DFT results

Fm-3m PbS(110) on I4/mcm BaTe2(101); r²SCAN+rVV10; ideal work of separation 0.73 J/m2; shortest distance across the interface 2.48 Å; interfacial dipole 0.20 eV
tetragonal AlGaAs2(112) [zincblende (110)] deposited on rock-salt NaI(110); r²SCAN+rVV10; ideal work of separation 0.27 J/m2; shortest distance across the interface 2.80 Å; interfacial dipole 1.02 eV
bcc Mo(110) deposited on cubic BaO(100); r²SCAN+rVV10 (remark: this method failed a lab check: work of separation); ideal work of separation 1.17 J/m2
cubic Fe3O4(111) deposited on orthorhombic Ag3Sn(100); r²SCAN+rVV10; ideal work of separation 1.34 J/m2; shortest distance across the interface 2.70 Å; work function of Fe3O4 minus that of Ag3Sn -0.95 eV